Simulation summary

Task: estimate the r2SCAN+rVV10 result for dimethylbis(methylcyclopentadienyl)hafnium adsorbed on a full inhibitor layer of butanethiol (bound by BuSH → C4H9S* + ½ H2; 5.7 per nm²) on Ru(0001) (clean surface) (simulation cell cross-section 1.57 nm²).
Answer: shortest distance from the molecule's Hf to an inhibitor's H 3.23 Å, height of the precursor's Hf above the undisturbed layer's top heavy atom 3.4 Å and net Bader charge of the adsorbed molecule 0.01 e

Q: What does r2SCAN+rVV10 give for (cyclopentadienyl)tris(dimethylamido)hafnium adsorbed on a full inhibitor layer of butyltrihydroxysilane (bound by Si(nBu)(OH)3 → SiC4H11O3* + ½ H2; 5.4 per nm²), less one molecule per cell, on W(110) (clean surface) (simulation cell cross-section 1.48 nm²) (remark: the reference layer relaxed to a lower form)?
A: The shortest distance from the molecule's Hf to an inhibitor's H is 3.45 Å, the height of the precursor's Hf above the undisturbed layer's top heavy atom is 3.1 Å and the net Bader charge of the adsorbed molecule is 0.02 e.

Q: What does r2SCAN+rVV10 give for tetrakis(dimethylamido)hafnium adsorbed on a full inhibitor layer of phenylphosphonic acid (bound by PhPO3H2 + OH* → PC6H5O3* + H* + H2O; 3.3 per nm²) on amorphous HfO₂ with 6.7×10¹⁴ OH/cm² (simulation cell cross-section 1.19 nm²) (remark: one patch of a glass that a learned potential made)?
A: The shortest distance from the molecule's Hf to an inhibitor's H is 2.94 Å, the height of the precursor's Hf above the undisturbed layer's top heavy atom is 0.7 Å and the net Bader charge of the adsorbed molecule is 0.02 e.